DFT results

Compound  Space group  System  Method  Remark  Result
Al(CH2CHCH2)(CH3)* → Al(CH3)* + CH2CHCH2* on Al/Ir-terminated IrAl(110)  -  -  optB88-vdW//rev-vdW-DF2  the same calculation in rev-vdW-DF2 missed its lab check  barrier height from the adsorbed reactant to the transition state 0.26 eV
bare Mo(110)  -  MoCl5 adsorbed on a full inhibitor layer of diethyl sulfide (bound by Et2S → C2H5S* + C2H5*; 2.6 per nm²), less one molecule per cell,, 1.54 nm² cell  rev-vdW-DF2//r2SCAN+rVV10  not checked against measurements; the reference layer relaxed to a lower form  molecular adsorption energy, E(surface + molecule) − E(surface) − E(molecule) -6.08 eV
the reaction MoO2* → MoO* + O* on Si-terminated tetragonal MoSi2(112) precovered with 12.1 O per nm²  -  1.24 nm² cell  rev-vdW-DF2  this method missed its lab check on clean surfaces' barriers; the surface itself rearranges; the layer rearranges into a higher form than its reference, and a lower one may exist; the layer has a lower arrangement that the search missed; may include a further rebuilding of the surface  barrier height from the adsorbed reactant to the transition state 1.15 eV
wurtzite aluminium nitride  -  Ru in an interstitial position (Ru_i), best-case growth conditions for incorporation, μ_Ru = 0 eV with the elemental standard state as zero  r2SCAN with HSE06 band edges  a lower state may be missing; not checked against measurements  formation energy (charge +1, Fermi level at VBM) 5.76 eV; formation energy (charge 0, Fermi level at VBM) 9.54 eV; formation energy (charge -1, Fermi level at VBM) 13.78 eV; formation energy (charge -3, Fermi level at VBM) 25.29 eV
diamond cubic Si  Fd-3m  Au on Si's site next to N on Si's site, charge 0, spin 1, about C3v symmetry, nucleus: Si with 4 Si at 2.35 to 2.36 Å, 7.7 Å from the atom with the most spin, mean of 6 alike  PBEsol on HSE06 geometries  the ground state is unsure; the isotropic part lacks core polarization  isotropic ²⁹Si hyperfine parameter A_iso -3.77 MHz; anisotropic part b of the silicon-29 hyperfine interaction (where A∥ = a + 2b) -1.21 MHz
alpha-tellurium(IV) oxide  No. 92  B on the Te site (B_Te)  HSE  the host's gap may be too narrow  charge-state transition level (-1/+1) referenced to the VBM 0.84 eV; charge-state transition level (-1/+1) under the CBM 3.37 eV
ordered Sc0.125Al0.875N  No. 8  Sn on the Sc site (Sn_Sc), ordered alloy, chemical potentials referenced to the elemental phases  r2SCAN with HSE06 band edges  not checked against measurements  ΔHf (EF = E_VBM + Eg/2) 3.78 eV; most stable charge state with the Fermi level at midgap 1 e
gaseous HfCp2(OMe)⁺  -  cation of: bis(cyclopentadienyl)(methoxo)hafnium  ωB97M-V//ωB97X-D3(BJ)  -  spin multiplicity of the ground state 1
amorphous In-Ga-Zn oxide (In:Ga:Zn = 2:1:3)  -  In atom (neighbours O at 2.05, 2.12, 2.13, 2.17 and 2.22 Å; nearest metal Zn at 2.92 Å; 2.35 Å from the defect) at an O vacancy (charge +2; the missing O was bonded to 2 In and 1 Zn; nearest metals Zn at 2.1 Å, In at 2.2 Å, In at 2.3 Å, In at 3.3 Å and Zn at 3.5 Å)  r²SCAN  such values missed their lab check, which had only other elements; a learned potential made the glass  ¹¹⁵In nuclear quadrupole coupling constant (C_Q) 340 MHz; electric-field-gradient (EFG) asymmetry η 0.56
an isolated pair of neutral Rh and Ta atoms  -  lowest electronic state found, relative to the separate atoms  scalar-relativistic CCSD(T)  not checked against measurements; lacks spin-orbit coupling, which matters here; less sure, as one determinant describes the pair poorly  interaction energy ΔE_int at 1.1 Å 130.3 eV
bare, unpassivated (110) NiAl  -  C atom (bonded to H and 2 C, and to Ni of the surface) of intact adsorbed MgCp2, coverage 1.08 × 10¹⁴ cm⁻²  r2SCAN on r2SCAN+rVV10 geometries  partly dissociated, with a bond stretched by over 18%  Bader charge on C in the ground state -0.13 e; final-state partial charge on C from Bader analysis, including the charge of the core hole -1.23 e; increase in the adsorbate's Bader electron population with the core hole (an overestimate of the charge transfer) 0.64
a free-standing (011) film of 12 cation layers cut from polar orthorhombic (Pca21) Hf0.5Zr0.5O2  -  polar axis c, Hf and Zr in alternate planes, with 1 × (OH⁻ added on the positive face and H⁺ added on the negative face) per 37 Å² cell  LDA on r2SCAN+rVV10 geometries  not checked against measurements; sensitive to the arrangement of H  vacuum level of the positively polarized surface relative to the negatively polarized surface 1.16 eV
a free-standing (010) film of 3 cation layers cut from θ (C2/m) Al2O3  -  indexed on a 11.8 × 2.9 × 5.6 Å cell, bare  r2SCAN+rVV10  not checked against measurements; the film left that phase as it relaxed, and what it became depends on the search; the k-mesh can miss a band edge  E_vac − E_VBM averaged over both surfaces 7.85 eV; average electron affinity (EA) of the top and bottom surfaces 3.27 eV; calculated band-gap energy (counting any surface states) 4.58 eV
Si-Si scission by H2O(l) (Si model cluster: SiH2(OH)-Si(OH)3)  -  pure water, 3 explicit water molecules added, via the associative pathway  LC-ωPBE-D3(BJ)/SMD//B3LYP-D4  this method missed its lab check  largest free energy barrier at 25 °C measured from the reactants or any preceding minimum 126.4 kJ mol⁻¹; log10 of the per-bond transition state theory rate in s⁻¹ at 25 °C in pure H2O -9.3
gaseous RhHCl2  -  -  ωB97M(2)//PBE0-D3(BJ)  a ground state's spin is unsure  ES − ET 3.0 kJ mol⁻¹
trinickel aluminide (Ni3Al)  No. 221  V_Ni–Cl complex, Cl coordinated by 4 Ni and 4 Al, vacancy formation energy included, Cl referenced to Cl2 gas and removed Ni to elemental Ni  r²SCAN  not checked against measurements; run without spin, though r2SCAN would give the crystal moments  E_sol (no ZPE) 2.25 eV; ZPE-corrected solution energy 2.28 eV
t-ZrO2 (100) slab in vacuum (P42/nmc, 8 cation layers)  -  indices referred to a 3.6 × 3.6 × 5.2 Å cell, in-plane lattice parameters optimized, as-cut areas used, clean surfaces  LDA on r2SCAN+rVV10 geometries  not checked against measurements; the film left that phase as it relaxed, and what it became depends on the search  slab energy in excess of the bulk crystal divided by the total area of both surfaces 1.054 J/m2; energy measured from that of the bulk P21/c monoclinic structure 362.3 meV per cation; absolute vacuum-level difference between the two surfaces 0.00 eV
electron ionization of gaseous Fe(C4H6)(CO) with neutral loss of Fe(C4H6) to leave CO⁺ and 2 free electrons  -  ligand: butadiene  PBE0-D3(BJ)//ωB97X-D3(BJ)  not checked against measurements  thermodynamic threshold (T = 0 K) 15.63 eV
MgO  Fm-3m  In on Mg's site, charge +1  r²SCAN  -  direction-independent on-site spring constant k of indium 23.0 eV/Å²
SbCl3(PH3) → SbCl2(PH3) + Cl (gas phase)  -  -  ωB97M-V//ωB97X-D3(BJ)  not checked against measurements  bond dissociation energy at 0 K 3.36 eV
amorphous oxide with a metal composition of In:Ga:Zn = 2:1:1  -  H atom (neighbours Ga at 1.76 Å (which has 4 O), In at 2.08 Å (5 O); nearest O at 2.53 and 2.58 Å) at interstitial H (charge -1; as H on metal; nearest metals Ga at 1.8 Å, In at 2.1 Å, Zn at 2.6 Å, Zn at 2.7 Å and In at 3.0 Å)  HSE06 on r2SCAN geometries  such values missed their lab check, which had only other elements; a learned potential made the glass; usually not the lowest form at this charge  nuclear quadrupole coupling constant C_Q of ²H 0.052 MHz; electric-field-gradient (EFG) asymmetry η 0.18
pristine Ru(0001)  -  band of the antisymmetric deformation of CH3 bonded to N (mixed with the umbrella of CH3 bonded to N; the higher in wavenumber of 2 such; 15 modes per cell) at the reacting site after the step Hf(NMe2)4 → Hf(NMe2)3* + NMe2*, simulation cell of 1.0 nm²  r2SCAN+rVV10  the product may have lower forms  participation of the named motion in the band 78 %
3C-carborundum  -  Pt on the Si site (Pt_Si), defects of charge +2 at 1 × 10²⁰ cm⁻³, no scattering by free electrons or holes  r2SCAN + T-matrix and Boltzmann transport  this method missed its lab check on dopants that give free carriers; the defect's scattering is probably a little low  lattice thermal conductivity (LTC) at T = 200 K 202 W/m·K; lattice thermal conductivity (LTC) at T = 400 K 144 W/m·K; lattice thermal conductivity (LTC) at T = 600 K 110 W/m·K
aqueous cleavage of the Si-O bond of Si(OSiH3)2(CH3)-OSiH3 (a cluster model of a low-k organosilicate) by water (helped by NH4⁺)  -  3 additional explicit H₂O, etchant at 1 mol L⁻¹, associative reaction path  PBE0-D3(BJ)/SMD//B3LYP-D4  this method missed its lab check  largest free energy barrier at 25 °C measured from the reactants or any preceding minimum 113.3 kJ mol⁻¹; log10 of the pseudo-first-order Eyring rate constant per bond in s⁻¹ at 25 °C and 1 mol/L etchant -7.1
R-stacked bilayer of trigonal prismatic MoSe2 with the top-layer anions directly above the bottom-layer metal atoms  -  stacking order: bottom → top, anions: uppercase, doping: symmetric dual gate, carrier temperature: 300 K, geometry: fixed  rev-vdW-DF2  not checked against measurements  n_1/n_tot (layers numbered from the bottom) at electron doping n_tot = 0.3×10¹³ cm⁻² 0.58; n_2/n_tot (layers numbered from the bottom) at electron doping n_tot = 0.3×10¹³ cm⁻² 0.42; n_1/n_tot (layers numbered from the bottom) at electron doping n_tot = 1×10¹³ cm⁻² 0.58; n_2/n_tot (layers numbered from the bottom) at electron doping n_tot = 1×10¹³ cm⁻² 0.42; n_1/n_tot (layers numbered from the bottom) at electron doping n_tot = 3×10¹³ cm⁻² 0.56; n_2/n_tot (layers numbered from the bottom) at electron doping n_tot = 3×10¹³ cm⁻² 0.44
gas-phase reaction SiH3(NEt2) + H2O → SiH3(OH) + HNEt2  -  -  ωB97M(2)//PBE0-D3(BJ)  not checked against measurements; the barrier from the reactants' complex may be much higher  single-step enthalpy barrier at 298 K from separated reactants 65.8 kJ mol⁻¹
adsorbed SiHF2 on Rh(111)  -  -  optB88-vdW//rev-vdW-DF2  the same calculation in rev-vdW-DF2 missed its lab check  formation energy w.r.t. HF(g) + SiH4(g) + H2(g) -3.69 eV
Si0.5Ge0.5(100)-(2×1), with one H on each dimer atom  -  Hf atom (bonded to H and 4 Br) of intact adsorbed HfBr4, coverage 0.82 per nm²  HSE06 ΔSCF on r2SCAN+rVV10 geometries  not checked against measurements; one random arrangement of the alloy; less sure, as electrons probably drifted into a level that the hole pulls down; less sure for a transition metal in a compound  shift in Hf 4f7/2 core ionisation energy relative to hafnium attached to 4 Br in HfBr4 gas -1.75 eV
amorphous In-Ga-Zn oxide (In:Ga:Zn = 1:1:2)  -  Zn atom (bonded to 4 O; 3.26 Å from the defect) at an O vacancy (charge +2; the missing O was bonded to 2 In and 2 Zn; nearest metals In at 2.0 Å, Zn at 2.4 Å, In at 2.5 Å, Zn at 3.2 Å and Zn at 3.3 Å)  r²SCAN  not checked against measurements; a learned potential made the glass; includes a lasting rearrangement of the glass; without the cell's charged background, about 0.2 eV higher per unit of positive charge; with the core hole its sign may differ  initial-state Zn 1s binding energy relative to the average for zinc in the defect-free film 0.05 eV; initial-state Zn 1s core-level shift (CLS) from the same atom's binding energy in the pristine structure -0.14 eV
12.5 cat.% Al + 6.25 cat.% Si co-doped tetragonal Hf0.5Zr0.5O2 (P42/nmc) with compensating O vacancies on 3.12% of O sites  -  stress-free, Hf13Zr13Al4Si2O62 SQS supercell, one configuration  r2SCAN+rVV10  the tetragonal cell is distorted, and is tetragonal only on average  mass density ρ 7.390 g/cc; effective polar phonon frequency 271 cm⁻¹
amorphous-phase InGaZnO4  -  O atom (neighbours Ga at 1.91 Å (which has 4 O), Ga at 1.98 Å (4 O), Zn at 2.15 Å (4 O), In at 2.20 Å (5 O); 3.62 Å from the defect) at an O vacancy holding one H (charge +1; as H on metal; the missing O was bonded to 1 In, 1 Ga and 2 Zn; nearest metals Ga at 1.9 Å, Zn at 2.3 Å, Zn at 2.4 Å, In at 2.5 Å and Zn at 3.2 Å)  LAK ΔSCF on r2SCAN geometries  not checked against measurements; a learned potential made the glass; without the cell's charged background, about 0.2 eV higher per unit of positive charge  O 1s core-level binding energy shift relative to the O average in the defect-free film 1.00 eV
the (32-54) twin boundary in WC-type TaN  -  -  r²SCAN  not checked against measurements  work of separation per unit area 3.54 J/m2